Computed values

When Fe4Al3 (No. 139) is calculated with PET-OMat-S (machine-learned potential), the volume is 13 Å³ per atom.